Relaxed structures from a DFT study of Sr on Hf's site next to W on Hf's site in HfZrO4 (Pc)

They can include metastable forms and reference structures, such as a clean host or a free molecule. Learned potentials proposed many of the starting structures, and made any amorphous part.

A periodic cell (Hf22O96SrWZr24, charge -2, net moment 2 μB), relaxed in DD-r2SCAN (20.5% exact exchange):
144
Lattice="-5.2573 -10.0683 5.0593 -5.2122 5.0342 -10.1186 5.2723 -5.0342 -10.1186" pbc="T T T"
Zr -0.154 -1.171 -17.723
O -1.493 -5 -16.513
O -1.384 0.323 -16.421
O -0.841 -1.981 -16.063
Hf -2.431 -6.231 -15.152
W -2.391 -1.086 -15.189
Sr 0.13 -3.792 -15.141
O -3.841 -5.24 -13.914
O -3.815 -0.209 -13.915
O -1.221 0.206 -13.941
O -1.32 -4.982 -13.796
O -1.855 -2.195 -13.516
O -4.533 -7.907 -13.366
O -1.886 -7.29 -13.372
O -4.512 -2.888 -13.342
O 0.772 -2.85 -13.009
Zr -2.737 -3.877 -12.663
Zr -2.759 1.178 -12.66
Zr -2.754 -8.916 -12.642
Zr -5.361 -6.202 -12.64
Zr -0.123 -6.219 -12.632
Zr 2.492 -3.866 -12.608
Zr -0.143 -1.165 -12.621
O -4.015 -10.222 -11.388
O -1.361 -9.875 -11.379
O -3.971 -5.213 -11.373
O 3.89 -4.85 -11.373
O -3.993 -0.179 -11.393
O -1.38 0.194 -11.38
O 1.243 -5.231 -11.326
O -1.362 -4.826 -11.328
O -3.308 -7.878 -10.812
O -5.901 -7.167 -10.79
O -0.691 -7.214 -10.802
O -3.298 -2.841 -10.83
O -5.914 -2.171 -10.826
O -0.699 -2.151 -10.788
O -3.309 2.182 -10.844
O 1.998 -2.912 -10.66
Hf -2.408 -11.231 -10.123
Hf -5.05 -8.889 -10.128
Hf 0.209 -8.901 -10.117
Hf -2.415 -6.197 -10.101
Hf 2.807 -6.202 -10.129
Hf 0.195 -3.852 -10.11
Hf -5.03 -3.85 -10.111
Hf -2.436 -1.158 -10.102
Hf -5.051 1.176 -10.121
O -3.83 -10.273 -8.863
O -3.802 -5.218 -8.851
O -6.416 -4.847 -8.861
O 4.032 -4.827 -8.865
O -3.825 -0.168 -8.896
O -6.419 0.187 -8.87
O -1.184 0.179 -8.861
O -1.183 -9.86 -8.847
O 1.421 -5.234 -8.834
O -1.182 -4.844 -8.834
O 3.317 -7.223 -8.398
O -1.904 -12.234 -8.314
O -4.546 -7.926 -8.289
O 0.691 -7.907 -8.309
O -7.161 -7.184 -8.302
O -1.926 -7.188 -8.28
O -4.527 -2.876 -8.291
O 0.674 -2.88 -8.262
O -7.14 -2.194 -8.338
O -1.928 -2.15 -8.288
O -4.533 2.177 -8.329
Zr -0.144 -11.241 -7.581
Zr -2.765 -8.899 -7.584
Zr 2.48 -8.866 -7.558
Zr -5.38 -6.214 -7.591
Zr -0.128 -6.212 -7.577
Zr -7.995 -3.858 -7.591
Zr -2.757 -3.845 -7.562
Zr 2.462 -3.839 -7.598
Zr -5.378 -1.164 -7.561
Zr -0.143 -1.165 -7.569
Zr -2.769 1.176 -7.577
O -3.864 -0.334 -6.399
O -4.007 -10.264 -6.304
O 1.177 -10.223 -6.3
O -1.407 -9.881 -6.314
O -9.247 -5.229 -6.328
O -4.003 -5.239 -6.315
O 1.259 -5.223 -6.295
O -6.624 -4.855 -6.32
O -1.368 -4.845 -6.311
O -1.33 0.228 -6.31
O -3.195 2.284 -5.905
O -0.698 -12.243 -5.758
O -3.322 -7.898 -5.756
O 1.902 -7.838 -5.76
O -5.934 -7.223 -5.785
O -0.714 -7.206 -5.763
O -8.577 -2.865 -5.784
O 1.905 -2.83 -5.759
O -0.707 -2.17 -5.765
O -3.291 -2.914 -5.705
O -5.933 -2.203 -5.748
Hf 0.186 -13.941 -5.065
Hf -5.061 -8.899 -5.05
Hf 0.183 -8.875 -5.05
Hf -7.67 -6.215 -5.059
Hf -2.437 -6.202 -5.061
Hf 0.185 -3.856 -5.058
Hf -2.45 -1.148 -5.057
Hf -2.433 -11.238 -5.036
Hf -5.056 -3.871 -5.042
O -3.827 -10.26 -3.792
O -1.213 -9.868 -3.796
O -9.05 -5.207 -3.826
O -3.817 -5.247 -3.791
O -6.431 -4.877 -3.801
O -1.203 -4.851 -3.805
O -1.184 0.184 -3.802
O -3.757 -0.278 -3.685
O -7.125 -7.219 -3.291
O -1.92 -7.198 -3.25
O 0.7 -2.877 -3.256
O -1.933 -12.19 -3.192
O -4.537 -7.917 -3.243
O -4.559 -2.908 -3.221
O -1.897 -2.19 -3.238
Zr -2.767 -8.891 -2.525
Zr -5.385 -6.221 -2.523
Zr -0.149 -6.212 -2.534
Zr -2.774 -3.855 -2.534
Zr -0.156 -1.179 -2.535
O -3.998 -10.252 -1.257
O -1.381 -9.859 -1.255
O -4.006 -5.223 -1.251
O -1.396 -4.847 -1.265
O -3.315 -7.89 -0.709
O -5.888 -7.167 -0.676
O -3.348 -2.852 -0.723
O -0.719 -2.173 -0.727
Hf -2.442 -11.23 -0.003
Hf -5.064 -8.888 0.003
Hf -2.441 -6.198 0.011
O -3.825 -10.249 1.254
O -3.829 -5.22 1.274
O -4.558 -7.905 1.826

A periodic cell (Hf22O96SrWZr24), relaxed in r2SCAN:
144
Lattice="-5.2808 -10.1022 5.078 -5.2348 5.0511 -10.1561 5.2962 -5.0511 -10.1561" pbc="T T T"
Zr -0.144 -1.167 -17.807
O -1.488 -5.016 -16.57
O -1.35 0.36 -16.516
O -0.781 -1.968 -16.106
Hf -2.406 -1.127 -15.264
Hf -2.437 -6.254 -15.215
Sr 0.141 -3.809 -15.197
O -3.861 -5.273 -13.972
O -3.798 -0.171 -13.959
O -1.141 0.176 -13.977
O -1.317 -4.997 -13.858
O -1.863 -2.218 -13.474
O -4.561 -7.946 -13.421
O -1.892 -7.319 -13.439
O -4.526 -2.887 -13.42
O 0.803 -2.862 -13.067
Zr -2.791 -8.924 -12.703
Zr -5.387 -6.221 -12.689
Zr -0.124 -6.245 -12.692
Zr -2.755 -3.907 -12.71
Zr 2.502 -3.901 -12.654
Zr -2.752 1.184 -12.689
Zr -0.161 -1.208 -12.639
O -3.978 -10.311 -11.387
O 1.258 -5.255 -11.38
O -3.999 -5.236 -11.41
O -1.363 -4.859 -11.37
O 3.905 -4.878 -11.418
O -4.019 -0.184 -11.427
O -1.389 0.181 -11.405
O -1.486 -10.004 -11.345
O -3.333 -7.902 -10.878
O -0.713 -7.284 -10.879
O -3.32 -2.867 -10.863
O -5.952 -2.195 -10.875
O -5.922 -7.186 -10.82
O -0.694 -2.169 -10.807
O -3.311 2.18 -10.847
O 2.003 -2.922 -10.713
W -2.394 -11.248 -10.154
Hf -5.075 -8.907 -10.179
Hf -2.431 -6.216 -10.152
Hf 2.832 -6.218 -10.163
Hf 0.203 -3.88 -10.15
Hf -2.452 -1.193 -10.151
Hf -5.072 1.175 -10.158
Hf 0.247 -8.895 -10.133
Hf -5.06 -3.872 -10.144
O -3.691 -10.356 -8.974
O -1.172 -9.929 -8.918
O -3.816 -5.257 -8.879
O 1.43 -5.257 -8.875
O -6.438 -4.872 -8.876
O -1.189 -4.858 -8.871
O 4.053 -4.841 -8.916
O -3.83 -0.189 -8.938
O -6.43 0.184 -8.897
O -1.194 0.187 -8.895
O -1.959 -12.23 -8.512
O 3.342 -7.235 -8.399
O -7.175 -2.206 -8.377
O -4.55 -7.997 -8.32
O 0.701 -7.941 -8.334
O -7.18 -7.22 -8.333
O -1.916 -7.221 -8.34
O -4.551 -2.89 -8.326
O 0.679 -2.885 -8.303
O -1.941 -2.146 -8.304
O -4.528 2.159 -8.302
Zr -2.749 1.116 -7.687
Zr -0.105 -11.274 -7.62
Zr -2.744 -8.904 -7.602
Zr 2.51 -8.92 -7.6
Zr -5.393 -6.251 -7.614
Zr -0.129 -6.214 -7.609
Zr -8.016 -3.878 -7.605
Zr -2.773 -3.861 -7.593
Zr 2.482 -3.843 -7.641
Zr -5.394 -1.177 -7.583
Zr -0.133 -1.177 -7.603
O -4.015 -10.301 -6.362
O -1.399 -9.926 -6.354
O -3.859 -0.275 -6.424
O 1.187 -10.284 -6.331
O -9.282 -5.258 -6.342
O -4.02 -5.256 -6.329
O 1.253 -5.225 -6.332
O -6.65 -4.88 -6.315
O -1.376 -4.855 -6.33
O -1.341 0.293 -6.324
O -0.735 -12.322 -5.858
O -3.33 -7.923 -5.784
O 1.931 -7.913 -5.782
O -5.961 -7.258 -5.793
O -0.711 -7.242 -5.801
O -8.62 -2.876 -5.8
O 1.922 -2.837 -5.784
O -5.954 -2.214 -5.775
O -0.7 -2.152 -5.778
O -3.145 2.463 -5.819
O -3.313 -2.903 -5.732
Hf 0.183 -13.994 -5.104
Hf -2.443 -11.28 -5.069
Hf -5.075 -8.943 -5.094
Hf 0.184 -8.918 -5.079
Hf -7.698 -6.244 -5.058
Hf -2.436 -6.219 -5.078
Hf -5.072 -3.887 -5.055
Hf 0.193 -3.854 -5.073
Hf -2.452 -1.149 -5.08
O -3.845 -10.296 -3.825
O -1.215 -9.902 -3.821
O -3.825 -5.274 -3.799
O -9.094 -5.233 -3.828
O -6.444 -4.892 -3.762
O -1.192 -4.868 -3.818
O -1.191 0.201 -3.809
O -3.762 -0.273 -3.705
O -4.574 -7.951 -3.265
O -7.165 -7.245 -3.254
O -1.933 -7.225 -3.268
O 0.715 -2.875 -3.261
O -1.903 -2.194 -3.253
O -1.934 -12.229 -3.228
O -4.57 -2.914 -3.239
Zr -2.778 -8.926 -2.546
Zr -5.387 -6.263 -2.536
Zr -0.145 -6.235 -2.544
Zr -2.782 -3.867 -2.546
Zr -0.153 -1.187 -2.543
O -4.02 -10.283 -1.262
O -1.401 -9.892 -1.255
O -4.071 -5.212 -1.253
O -1.414 -4.866 -1.261
O -3.386 -7.877 -0.744
O -3.346 -2.858 -0.71
O -0.709 -2.184 -0.708
O -5.962 -7.12 -0.578
Hf -2.451 -11.27 0
Hf -5.075 -8.93 0.014
Hf -2.444 -6.228 0.004
O -3.841 -10.271 1.254
O -3.823 -5.243 1.278
O -4.593 -7.938 1.837

A periodic cell (Hf22O96SrWZr24, charge -1, net moment 1 μB), relaxed in r2SCAN:
144
Lattice="-5.2808 -10.1022 5.078 -5.2348 5.0511 -10.1561 5.2962 -5.0511 -10.1561" pbc="T T T"
Zr -0.124 -1.172 -17.797
O -1.488 -5.009 -16.569
O -1.361 0.354 -16.51
O -0.803 -1.98 -16.115
Hf -2.412 -1.127 -15.268
Hf -2.433 -6.252 -15.211
Sr 0.162 -3.794 -15.194
O -3.854 -5.268 -13.971
O -3.812 -0.178 -13.961
O -1.17 0.19 -13.978
O -1.31 -4.993 -13.859
O -1.857 -2.212 -13.476
O -4.556 -7.943 -13.421
O -1.895 -7.316 -13.428
O -4.525 -2.888 -13.415
O 0.79 -2.877 -13.041
Zr -2.773 -8.941 -12.683
Zr -5.379 -6.229 -12.682
Zr -0.124 -6.243 -12.689
Zr -2.747 -3.9 -12.709
Zr -0.141 -1.186 -12.653
Zr -2.754 1.182 -12.698
Zr 2.502 -3.899 -12.645
O -4.003 -10.284 -11.398
O -1.436 -10.002 -11.377
O 1.258 -5.257 -11.374
O -3.994 -5.233 -11.409
O -1.362 -4.855 -11.37
O 3.904 -4.879 -11.413
O -4.01 -0.189 -11.43
O -1.383 0.189 -11.409
O -3.326 -7.9 -10.865
O -0.706 -7.274 -10.868
O -3.313 -2.862 -10.859
O -5.948 -2.192 -10.873
O -3.316 2.188 -10.875
O -5.919 -7.191 -10.817
O -0.687 -2.159 -10.796
O 2.011 -2.925 -10.7
Hf -5.065 -8.927 -10.17
Hf 2.83 -6.228 -10.16
Hf 0.203 -3.872 -10.15
Hf -5.067 1.174 -10.166
W -2.38 -11.287 -10.142
Hf 0.225 -8.918 -10.145
Hf -2.428 -6.219 -10.145
Hf -5.055 -3.869 -10.146
Hf -2.443 -1.181 -10.147
O -3.773 -10.362 -8.919
O -1.19 -9.899 -8.897
O 1.432 -5.259 -8.874
O -3.814 -5.248 -8.881
O -6.438 -4.865 -8.882
O -1.185 -4.857 -8.87
O 4.063 -4.851 -8.911
O -3.83 -0.18 -8.932
O -6.436 0.185 -8.903
O -1.19 0.187 -8.89
O -1.963 -12.227 -8.474
O 3.334 -7.239 -8.4
O -7.178 -2.2 -8.372
O -4.543 2.171 -8.359
O -4.555 -7.979 -8.319
O 0.695 -7.945 -8.34
O -7.186 -7.212 -8.331
O -1.928 -7.215 -8.326
O -4.553 -2.887 -8.322
O 0.679 -2.889 -8.296
O -1.942 -2.149 -8.305
Zr -2.758 1.155 -7.655
Zr -0.119 -11.268 -7.619
Zr -2.766 -8.93 -7.623
Zr 2.504 -8.918 -7.603
Zr -5.395 -6.245 -7.62
Zr -0.135 -6.226 -7.613
Zr -8.024 -3.872 -7.612
Zr -2.771 -3.86 -7.593
Zr 2.484 -3.849 -7.64
Zr -5.393 -1.168 -7.585
Zr -0.137 -1.174 -7.604
O -3.867 -0.289 -6.418
O -4.015 -10.3 -6.332
O 1.185 -10.286 -6.331
O -1.403 -9.922 -6.344
O -9.288 -5.252 -6.343
O -4.023 -5.255 -6.332
O 1.247 -5.228 -6.334
O -6.653 -4.872 -6.326
O -1.382 -4.86 -6.332
O -1.338 0.26 -6.327
O -3.197 2.452 -5.959
O -0.728 -12.316 -5.844
O -3.331 -7.924 -5.778
O 1.921 -7.914 -5.784
O -5.957 -7.252 -5.803
O -0.706 -7.238 -5.789
O -8.616 -2.873 -5.801
O 1.922 -2.842 -5.779
O -5.952 -2.21 -5.771
O -0.703 -2.164 -5.78
O -3.311 -2.907 -5.731
Hf 0.187 -13.991 -5.095
Hf -2.441 -11.277 -5.061
Hf -5.076 -8.933 -5.08
Hf 0.181 -8.923 -5.077
Hf -7.697 -6.241 -5.074
Hf -2.441 -6.227 -5.082
Hf -5.073 -3.886 -5.059
Hf 0.188 -3.859 -5.078
Hf -2.453 -1.151 -5.081
O -3.84 -10.299 -3.811
O -1.211 -9.906 -3.814
O -3.826 -5.273 -3.803
O -9.081 -5.23 -3.829
O -6.445 -4.888 -3.782
O -1.196 -4.868 -3.819
O -1.19 0.198 -3.809
O -3.76 -0.277 -3.701
O -4.568 -7.954 -3.251
O -7.153 -7.251 -3.303
O -1.931 -7.225 -3.265
O 0.709 -2.878 -3.267
O -1.905 -2.196 -3.255
O -1.932 -12.233 -3.22
O -4.573 -2.917 -3.236
Zr -2.777 -8.926 -2.539
Zr -5.4 -6.252 -2.535
Zr -0.145 -6.234 -2.548
Zr -2.782 -3.869 -2.546
Zr -0.154 -1.189 -2.543
O -4.017 -10.29 -1.259
O -1.395 -9.893 -1.254
O -4.05 -5.228 -1.254
O -1.408 -4.869 -1.267
O -3.368 -7.894 -0.726
O -3.354 -2.866 -0.711
O -0.718 -2.192 -0.722
O -5.96 -7.165 -0.617
Hf -2.446 -11.274 -0.001
Hf -5.08 -8.935 0.008
Hf -2.445 -6.227 0.002
O -3.839 -10.277 1.258
O -3.836 -5.247 1.274
O -4.601 -7.935 1.835

A periodic cell (Hf22O96SrWZr24, charge -2, net moment 2 μB), relaxed in r2SCAN:
144
Lattice="-5.2808 -10.1022 5.078 -5.2348 5.0511 -10.1561 5.2962 -5.0511 -10.1561" pbc="T T T"
Zr -0.153 -1.174 -17.792
O -1.501 -5.016 -16.571
O -1.391 0.333 -16.478
O -0.84 -1.98 -16.116
W -2.399 -1.087 -15.25
Hf -2.441 -6.252 -15.209
Sr 0.134 -3.807 -15.201
O -3.852 -5.261 -13.965
O -3.828 -0.217 -13.965
O -1.223 0.21 -13.993
O -1.32 -4.997 -13.847
O -1.867 -2.201 -13.573
O -4.557 -7.937 -13.416
O -1.898 -7.313 -13.422
O -4.535 -2.9 -13.391
O 0.774 -2.861 -13.058
Zr -2.764 -8.948 -12.691
Zr -5.383 -6.224 -12.688
Zr -0.122 -6.241 -12.679
Zr -2.748 -3.889 -12.712
Zr 2.505 -3.879 -12.657
Zr -0.143 -1.167 -12.67
Zr -2.771 1.181 -12.71
O -4.034 -10.255 -11.428
O -1.369 -9.908 -11.418
O -3.991 -5.23 -11.412
O 1.246 -5.249 -11.365
O 3.904 -4.866 -11.413
O -1.371 -4.841 -11.367
O -4.014 -0.179 -11.432
O -1.389 0.196 -11.42
O -3.322 -7.901 -10.85
O -3.313 -2.848 -10.867
O -5.94 -2.181 -10.863
O -3.323 2.192 -10.882
O -5.926 -7.192 -10.826
O -0.693 -7.241 -10.839
O -0.702 -2.162 -10.828
O 2.005 -2.918 -10.697
Hf -2.417 -11.269 -10.163
Hf -5.068 -8.918 -10.167
Hf 0.212 -8.932 -10.156
Hf 2.821 -6.223 -10.17
Hf -5.051 -3.863 -10.151
Hf 0.197 -3.865 -10.15
Hf -5.072 1.18 -10.162
Hf -2.424 -6.218 -10.141
Hf -2.446 -1.162 -10.142
O -3.842 -10.311 -8.896
O -1.184 -9.891 -8.88
O 1.431 -5.256 -8.866
O -3.814 -5.238 -8.883
O -6.439 -4.861 -8.893
O -1.183 -4.858 -8.866
O 4.053 -4.839 -8.898
O -3.838 -0.171 -8.93
O -6.444 0.191 -8.902
O -1.184 0.182 -8.894
O 3.328 -7.244 -8.428
O -7.175 -2.199 -8.369
O -4.558 2.18 -8.358
O -1.915 -12.274 -8.347
O -4.569 -7.956 -8.319
O 0.691 -7.936 -8.34
O -7.196 -7.206 -8.332
O -1.937 -7.21 -8.311
O -4.551 -2.888 -8.322
O 0.674 -2.892 -8.294
O -1.94 -2.155 -8.319
Zr -0.144 -11.279 -7.611
Zr -2.775 -8.93 -7.614
Zr 2.491 -8.897 -7.59
Zr -5.403 -6.235 -7.622
Zr -0.128 -6.234 -7.609
Zr -8.03 -3.871 -7.623
Zr -2.768 -3.858 -7.592
Zr 2.473 -3.852 -7.631
Zr -5.4 -1.167 -7.592
Zr -0.142 -1.168 -7.6
Zr -2.779 1.18 -7.61
O -3.881 -0.339 -6.42
O -4.027 -10.3 -6.324
O 1.181 -10.257 -6.319
O -1.415 -9.914 -6.334
O -4.023 -5.258 -6.335
O -9.291 -5.247 -6.349
O 1.263 -5.242 -6.314
O -6.656 -4.87 -6.34
O -1.376 -4.861 -6.332
O -1.338 0.23 -6.331
O -3.209 2.295 -5.928
O -0.702 -12.288 -5.778
O -3.336 -7.922 -5.774
O 1.914 -7.86 -5.777
O -5.96 -7.25 -5.805
O -0.716 -7.233 -5.781
O -8.615 -2.872 -5.803
O 1.912 -2.836 -5.778
O -5.958 -2.211 -5.766
O -0.711 -2.181 -5.785
O -3.305 -2.922 -5.722
Hf 0.188 -13.989 -5.086
Hf -2.442 -11.275 -5.056
Hf -5.081 -8.928 -5.072
Hf 0.186 -8.904 -5.07
Hf -7.702 -6.237 -5.081
Hf -2.446 -6.223 -5.082
Hf -5.077 -3.884 -5.063
Hf 0.187 -3.868 -5.079
Hf -2.459 -1.151 -5.08
O -3.84 -10.298 -3.806
O -1.213 -9.899 -3.811
O -3.83 -5.268 -3.804
O -9.086 -5.229 -3.84
O -6.454 -4.891 -3.815
O -1.204 -4.864 -3.819
O -1.185 0.186 -3.816
O -3.77 -0.281 -3.701
O -4.561 -7.947 -3.256
O -7.161 -7.241 -3.304
O -1.932 -7.22 -3.263
O 0.7 -2.89 -3.269
O -1.944 -12.229 -3.203
O -4.583 -2.92 -3.234
O -1.909 -2.195 -3.249
Zr -2.778 -8.922 -2.537
Zr -5.408 -6.242 -2.534
Zr -0.15 -6.232 -2.545
Zr -2.785 -3.869 -2.546
Zr -0.156 -1.183 -2.547
O -4.019 -10.286 -1.259
O -1.39 -9.891 -1.257
O -4.027 -5.242 -1.252
O -1.405 -4.862 -1.266
O -3.33 -7.914 -0.711
O -5.914 -7.195 -0.678
O -3.363 -2.86 -0.723
O -0.722 -2.183 -0.726
Hf -2.451 -11.268 -0.006
Hf -5.085 -8.918 0
Hf -2.45 -6.219 0.009
O -3.838 -10.287 1.258
O -3.843 -5.241 1.28
O -4.583 -7.935 1.832
